Calculated properties

Formula	Symmetry	System	Theory	Remark	Result
an isolated pair of neutral Y and Ag atoms	-	lowest electronic state found, spin-unrestricted	scalar-relativistic r2SCAN	-	excess of α over β electrons at an interatomic distance of 0.3 Å 2; excess of α over β electrons at an interatomic distance of 0.35 Å 2; excess of α over β electrons at an interatomic distance of 0.45 Å 2; excess of α over β electrons at an interatomic distance of 0.6 Å 4; excess of α over β electrons at an interatomic distance of 0.7 Å 2; excess of α over β electrons at an interatomic distance of 0.8 Å 2
YPtP	P$\bar{6}$m2	-	PBEsol + Boltzmann transport with electron-phonon scattering	the same calculation in r2SCAN missed its lab check	phonon-limited electrical resistivity along a at 295 K 31.9 μΩ·cm; phonon-limited electrical resistivity along c at 295 K 25.7 μΩ·cm; phonon-limited ρ (295 K, from direction-averaged σ) 29.5 μΩ·cm; EMFP at 295 K (ρλ product / phonon-limited resistivity) 5.70 nm
the gas-phase ion-pair formation e⁻ + GeF(OH)2 → Ge(OH)2⁺ + F⁻ + e⁻	-	-	CCSD(T)//ωB97X-D3(BJ)	not checked against measurements	thermodynamic threshold energy at 0 K 9.54 eV
surface reaction HCOO_ads → CO$_2$_ads + H_ads on single-crystal Rh(211)	-	-	optB88-vdW//rev-vdW-DF2	not checked against measurements	Δ$_r$E for separately adsorbed species 0.17 eV
vacant O site near the boundary between non-crystalline Al$_2$O$_3$ and non-crystalline In$_3$GaZn$_2$O$_8$	-	0.4 Å into the amorphous Al2O3 from interface 2, total charge +2, reaction: H in the O vacancy + H on a nearby anion → the vacancy + H2	HSE	one path at one site in one model; not checked against measurements	activation energy of the forward reaction 0.82 eV; reverse reaction barrier 0.31 eV; ΔE$_{rxn}$ 0.51 eV
amorphous oxide with a metal composition of In:Ga:Zn = 2:3:1	-	O atom (bonded to 3 Ga; 2.83 Å from the defect) at an O vacancy holding one H (charge -1; as H on metal; the missing O was bonded to 1 In, 2 Ga and 1 Zn; nearest metals Zn at 1.5 Å, Ga at 1.8 Å, Ga at 2.1 Å, Zn at 2.6 Å and In at 3.6 Å)	LAK on r2SCAN geometries	such values missed their lab check; a learned potential made the glass; metals trap two of the electrons, and in HSE06 such forms are almost never as stable as charge +1	¹⁷O C_Q 4.78 MHz
OH-terminated amorphous Al$_2$O$_3$ (7.2 OH nm⁻²)	-	reaction [C6H4N3]* + MoCl5 → Cl* + [C6H4N3]MoCl4 at a full inhibitor layer of benzotriazole (bound by benzotriazole + OH* → C6H4N3* + H2O; 3.6 per nm²), less one molecule per cell,, 1.11 nm² cell, gas at 10 Pa	transition-state theory on rev-vdW-DF2//r2SCAN+rVV10	not checked against measurements; from a constrained structure, not a true saddle; one patch of a glass that a learned potential made; the slab has a lower form; the true top may be higher; with estimated vibrations	base-10 logarithm of the unimolecular rate constant from the adsorbed state in s⁻¹ at 400 °C 1.3
amorphous InGaZnO4 of low density (5.24 g/cm³)	-	O atom (neighbours Ga at 1.82 Å (which has 4 O), Zn at 1.98 Å (5 O), In at 2.08 Å (5 O)), defect-free, quenched sample 7	HSE06 ΔSCF on r2SCAN geometries	not checked against measurements; a learned potential made the glass	ΔBE(O 1s) relative to the O mean in the defect-free film -0.42 eV